Calculated properties

reaction of Ti(OH)₃(OTiF(OH)₂) with H₂O in water to yield TiF(OH)₃ and Ti(OH)₄, undissociated solutes at 1 mol L⁻¹ in pure water, no explicit solvent molecules; PBE0-D3(BJ)/SMD//B3LYP-D4 (remark: checked against only a few measurements); Gibbs energy of reaction at 25 °C 10.3 kJ/mol
reaction of Sn(OH)₃(OSi(OH)₃) with HCl in water to yield Si(OH)₄ and SnCl(OH)₃, undissociated solutes at 1 mol L⁻¹ in pure water, no explicit solvent molecules; ωB97M-V/SMD//B3LYP-D4 (remark: checked against only a few measurements); Gibbs energy of reaction at 25 °C -60.1 kJ/mol; electronic energy of reaction -52.0 kJ/mol
the aqueous reaction CH3C(O)OOH + Si(OH)3(AsH2) → CH3COOH + Si(OH)3(OAsH2), undissociated molecules at 1 mol/L in pure water, no explicit solvent; PBE0-D3(BJ)/SMD//B3LYP-D4 (remark: checked against only a few measurements); Gibbs energy of reaction at 25 °C -378.6 kJ/mol
reaction CH₃C(O)OOH + SiH₂F(GeH₃) → CH₃COOH + SiHF(OH)(GeH₃) in aqueous solution, undissociated solutes at 1 mol L⁻¹ in pure water, no explicit solvent molecules; ωB97M-V/SMD//B3LYP-D4 (remark: checked against only a few measurements); Gibbs energy of reaction at 25 °C -443.1 kJ/mol; electronic energy of reaction -451.9 kJ/mol
the aqueous reaction Br2 + SiH2(SiH3)2 → HBr + SiHBr(SiH3)2, undissociated molecules at 1 mol/L in pure water, no explicit solvent; LC-ωPBE-D3(BJ)/SMD//B3LYP-D4 (remark: checked against only a few measurements); Gibbs energy of reaction at 25 °C -198.3 kJ/mol
reaction H₂O + SiF₂(OH)(CH₂SiH₃) → SiH₃(CH₃) + SiF₂(OH)₂ in aqueous solution, undissociated solutes at 1 mol L⁻¹ in pure water, no explicit solvent molecules; DLPNO-CCSD(T)/CBS//B3LYP-D4 plus ωB97M-V/SMD solvation (remark: checked against only a few measurements); Gibbs energy of reaction at 25 °C -90.6 kJ/mol
reaction HF + SiF₃(NHSiH₃) → SiF₄ + SiH₃(NH₂) in aqueous solution, undissociated solutes at 1 mol L⁻¹ in pure water, no explicit solvent molecules; r2SCAN-D4/SMD//B3LYP-D4 (remark: checked against only a few measurements; the continuum hydrates HF too weakly); Gibbs energy of reaction at 25 °C -49.1 kJ/mol
reaction H₂O + Si(OSiH₃)₄ → SiH₃(OH) + Si(OH)(OSiH₃)₃ in aqueous solution, undissociated solutes at 1 mol L⁻¹ in pure water, no explicit solvent molecules; DLPNO-CCSD(T)/CBS//B3LYP-D4 plus ωB97M-V/SMD solvation (remark: checked against only a few measurements); Gibbs energy of reaction at 25 °C 9.8 kJ/mol